Calculations on V3Pd4 [P6/mmm] with HISS yield a volume of 13.9 Å³ per atom.

With mBEEF, we obtain for ordered In0.4Al0.6P0.4Sb0.6 [R3m, #160] (under 2 GPa pressure) a volume of 26.9 Å³ per atom.

Calculations on SrZrNi2 [P4/mmm, #123] with DFT-PBEsol yield a softest optical mode frequency at q = 0 (negative if unstable) of 63.27 cm⁻¹.

With DFT-r2SCAN, we obtain for LaLuO3 [P-6m2, #187] (remark: without LO-TO splitting) a top zone-centre optical mode of 633 cm⁻¹.

Calculations on ordered Ti0.5Zr0.5Se0.5Te1.5 [P3m1, #156] with DFT-HSE06 (remark: doubtful: it includes the strain energy of another functional's geometry) yield a formation energy of -0.96 eV per atom.

Calculations on ordered AlP0.25As0.5Sb0.25 [R3m, #160] with PET-MAD-S 1.6 (machine-learned potential) yield an elastic tensor component C44 of 33.56 GPa, a ν_VRH of 0.263, a calculated Vickers hardness (empirical relation) of 5.553 GPa, a longitudinal sound velocity v_l (polycrystalline) of 5.656 km s⁻¹, a polycrystalline transverse sound velocity of 3.208 km s⁻¹ and a Debye temperature derived from elastic moduli of 369.0 K.

Calculations on RuPt5 [Cmmm, #65] with PET-OMat-S (machine-learned potential) yield a K_0 of 240 GPa.

With DFT-PBEsol, we obtain for MgHg2MnTe4 [P-4m2, #115] (remark: not the ground state) a K_0 of 41 GPa.

Calculations on TiNbN [P4/nmm, #129] with DFT-PBEsol yield a K_0 of 234 GPa.

With DFT-r2SCAN, we obtain for Sr2CaMoO6 [C2/m] a hole eff. mass (directional harmonic avg.) of 3.141 m_e.

With DFT-HSE06, we obtain for HfAu2Zn [P4/mmm] a calculated band gap E_g of 0.00 eV.

Calculations on ordered In0.6Ga0.2Al0.2N [R3m, #160] (-1.5% (10-10) biaxial strain) with r²SCAN+D4 yield a calculated band gap E_g of 0.60 eV.